Computed values

- pristine copper (111) substrate, surface Cu atom (bonded to H and 9 Cu, and to Ge of the adsorbate; 0.1 Å above the adsorbate-free surface's top heavy atom; one of 2 alike) beside the adsorbed product of the step GeH4 → GeH3* + H*, at a coverage of 1.14/nm²: PBEsol ΔSCF on r2SCAN+rVV10 geometries (remark: its lab check passed, but had no case like this; the product may have lower forms) binding energy of the Cu 2p3/2 photoemission line (zero at the Fermi level, calibrated using one measured line) 932.85 eV, EB(Cu 2p3/2) − EB(substrate Cu 2p3/2) 0.04 eV